DFT results

| crystal | symmetry | case | method | remark | result |
|---|---|---|---|---|---|
| beta-carborundum | - | Er-for-C substitution, charge state +3, Er relaxed off-center, resembling an interstitial–vacancy pair | DFT-r2SCAN | - | distance from Er to Si (the 2 nearest Si among the neighbors of Er and of its starting site) 2.41 Å; stretching force constant between Er and Si (the 2 nearest Si among the neighbors of Er and of its starting site) 15.0 eV/Å²; distance from Er to C (the 4 nearest C among the neighbors of Er and of its starting site) 2.51 Å; stretching force constant between Er and C (the 4 nearest C among the neighbors of Er and of its starting site) 2.8 eV/Å²; distance from Er to Si (the 3rd to 4th nearest Si among the neighbors of Er and of its starting site) 2.78 Å; stretching force constant between Er and Si (the 3rd to 4th nearest Si among the neighbors of Er and of its starting site) 6.0 eV/Å² |
| otherwise unpassivated Si(001)-(2×1) | - | reaction AsH2* → AsH* + H* (decomposition of an adsorbed fragment; the group's H moves to a surface Si atom that is two bonds from its site, and its As atom bonds to a surface Si atom that is two bonds from its site) at the two atoms of one dimer (Si-AsH2 and Si-H), cell cross-section 2.36 nm² parallel to the surface | HSE06-D3(BJ)//r²SCAN+rVV10 | r2SCAN+rVV10 missed its lab check on barriers; a bare dimer is flat rather than buckled in some state; a spin crossing wasn't calculated; its electronic state is in doubt | reverse barrier 1.42 eV |
| a-In-Zn-O (cation ratio In:Zn = 2:1) | - | In atom (bonded to 5 O at 2.09 to 2.19 Å), quenched structure 1, no defects | HSE06 on r²SCAN geometries | such values missed their lab check, which had only other elements; a learned potential made the glass; the sign means little, as η is near 1 | quadrupole coupling C_Q of ¹¹⁵In -257 MHz |
| cyclo[CH$_2$CH$_2$CH$_2$CH$_2$CH$_2$CH$_2$CH$_2$CH$_2$]* on Al-terminated θ-CuAl$_2$(001) | - | - | detailed balance with unit sticking on r²SCAN+rVV10//rev-vdW-DF2 | the same calculation in rev-vdW-DF2 missed its lab check on binding energies | log10 of the desorption rate constant in s⁻¹ (200 °C) 11.2; log10 of the desorption rate constant in s⁻¹ (300 °C) 12.0; log10 of the desorption rate constant in s⁻¹ (400 °C) 12.6 |
| La2Ni2Zn | Immm | r2SCAN structure, axes a < b < c | HSE06 + Boltzmann transport with a constant relaxation time | the same calculation in r2SCAN missed its lab check on Hall coefficients for a constant mean free path; a component's sign depends on the scattering that is assumed | ordinary weak-field Hall coefficient at 295 K (negative if electron-like) (field along a) 5.87 ×10⁻¹⁰ m³/C; ordinary weak-field Hall coefficient at 295 K (negative if electron-like) (field along b) 4.40 ×10⁻¹⁰ m³/C; ordinary weak-field Hall coefficient at 295 K (negative if electron-like) (field along c) 3.67 ×10⁻¹⁰ m³/C; ordinary weak-field Hall coefficient at 295 K (negative if electron-like) (averaged over directions) 4.65 ×10⁻¹⁰ m³/C |
| gas-phase dissociation Si(OH)(OMe)2 → Si(OH)(OMe) + OCH3 | - | - | ωB97M-V//ωB97X-D3(BJ) | not checked against measurements | bond dissociation energy at 0 K 2.61 eV |
| gas-phase reaction InMe2(NHiPr) → InHMe2 + HN=CMe2 | - | - | transition-state theory on r²SCAN-D4//PBE0-D3(BJ) | not checked against measurements | log10 of the high-pressure rate constant in s⁻¹ (200 °C) 1.2; log10 of the high-pressure rate constant in s⁻¹ (300 °C) 3.3; log10 of the high-pressure rate constant in s⁻¹ (400 °C) 4.8 |
| oxygen vacancy near the interface of silicon (001) with Si$_4$O$_5$N$_2$ | - | 0.3 Å into the amorphous Si4O5N2 from interface 1, total charge 0, reaction: Si-Si + H2O → Si-OH + H-Si | r²SCAN+rVV10 | one path at one site in one model; an end point may not be fully relaxed; the path dips below its start; not checked against measurements | energy of the initial state relative to the neutral site alone and H2O in the gas 0.85 eV |